First-principles data

Crystal	Symmetry	System	Theory	Result
AgCrTe2	R-3m	(11-20)-oriented surface, thickness t = 5.9 Å	DFT-LDA	net magnetic moment μ 0.75 μ_B/atom
Hf4Pt4AlInSb2	I-4	-	LAK	calculated Eg 1.23 eV